DFT results

Compound; Symmetry; Case; Theory; Bulk modulus K [GPa]
MgPbSeTe; Pmm2; -; GGA-PBEsol; 35
CSe2 (carbon diselenide); P42/mnm; under an applied pressure of 1.5 GPa; r2SCAN+D3(BJ); 14
NiSe2 (nickel diselenide); P-3m1; -; rev-vdW-DF2; 67
Cr6HfP4; P-6m2; -; GGA-PBEsol; 239
IrCoSi4; P4/mmm; -; PET-OMat-S (machine-learned potential); 168
NiIr2; Cmcm; -; GGA-PBEsol; 334
WHfO5; C2/m; Cm ordered phase, 86% dissimilar pairs; SevenNet-0 (machine-learned potential); 188
AgNaSe; Cmme; -; N12; 24